DFT results

Compound & Symmetry & Case & Functional & Remark & Result & experiment \\
\hline
wurtzite InP & P63mc & (11-20) surface, 8.4 Å film & DFT-r2SCAN & - & ionization energy 5.61 eV & InP (F-43m): ionisation energy = 5.75 eV \\
hexagonal Na3P & No. 194 & Sn_P, 1 out of 6 & PBE+D3 & - & net spin moment of the cell 1 μB; largest spin moment on one atom 0.379 μB & - \\
(11-20) rhombohedral Al2O3 surface & No. 148 & 9.7-Å-thick slab & PBE+D3(BJ) & doubtful: it includes the strain energy of another functional's geometry & surface energy 2.07 J/m² & Al2O3 (phase not stated): mean surface energy = 0.905 J/m² (polycrystal) \\
(11-20) rhombohedral LuScPt2Bi2 surface & No. 160 & 4.7-Å-thick slab & DFT-PBE & - & electron affinity 3.64 eV & - \\
rhombohedral In8PN3As4 & No. 160 & - & DFT-r2SCAN & doubtful: it includes the strain energy of another functional's geometry & formation energy -0.06 eV per atom & - \\
Cd2SnSe3 & P-3m1 & Ga substituting for Sn, 1 in 4 & DFT-PBE & - & density of states within about 0.4 eV of the Fermi level 0.159 states/eV per atom & - \\
VSi2 & - & slab model of the (0001) surface, thickness ~11 Å, Nb replacing the outermost V atoms & DFT (LDA) & doubtful & computed band gap 0.00 eV & - \\
In4Ga2Al3Sb3As6 & Cm & - & PBE+D3(BJ) & doubtful: it includes the strain energy of another functional's geometry & energy of mixing from Ga2AlSbAs2 and In2AlSbAs2 in the P3m1 structure 2.366 meV/atom & - \\